With r2SCAN+rVV10, we obtain for a bilayer of GaSe-type GaInSe2 (Se-Ga-In-Se from the bottom) on SnSe2 midway between AbC AccA and AbC BaaB stacking (sites lettered from the bottom, anions in capitals, strained to a common lattice) (remark: not checked against measurements) an energy relative to AbC AccA stacking of 18.30 meV per unit cell, a d_int (distance between the layers' facing atomic planes) of 3.323 Å and an electrostatic potential step Δφ across the slab (vacuum above minus below) of -227.2 mV. With optB86b-vdW, we obtain for a bilayer of GaSe-type GaInS2 (S-In-Ga-S from the bottom) on ZrS2 in AbC CbbC stacking (sites lettered from the bottom, anions in capitals, strained to a common lattice) (remark: not checked against measurements) an energy relative to AbC AccA stacking of 70.87 meV per unit cell, a d_int (distance between the layers' facing atomic planes) of 3.519 Å and an electrostatic potential step Δφ across the slab (vacuum above minus below) of 481.1 mV. Calculations on a bilayer of GaSe-type Ga2SSe (S-Ga-Ga-Se from the bottom) on SnS2 in AbC BaaB stacking (sites lettered from the bottom, anions in capitals, strained to a common lattice) with optB86b-vdW (remark: not checked against measurements; sensitive to the choice of valence shells) yield an energy relative to AbC AccA stacking of 1.59 meV per unit cell and a d_int (distance between the layers' facing atomic planes) of 3.041 Å. Calculations on a bilayer of GaSe-type GaInS2 (S-In-Ga-S from the bottom) on PtSe2 midway between AbC AccA and AbC BaaB stacking (sites lettered from the bottom, anions in capitals, strained to a common lattice) with DFT-LDA (remark: not checked against measurements) yield an energy relative to AbC AccA stacking of 22.02 meV per unit cell, a d_int (distance between the layers' facing atomic planes) of 2.960 Å and an electrostatic potential step Δφ across the slab (vacuum above minus below) of 401.2 mV. With r2SCAN+rVV10, we obtain for a bilayer of GaSe-type Ga2SSe (S-Ga-Ga-Se from the bottom) on HfS2 midway between AbC AccA and AbC BaaB stacking (sites lettered from the bottom, anions in capitals, strained to a common lattice) (remark: not checked against measurements) an energy relative to AbC AccA stacking of 17.75 meV per unit cell, a d_int (distance between the layers' facing atomic planes) of 3.231 Å and an electrostatic potential step Δφ across the slab (vacuum above minus below) of 230.9 mV.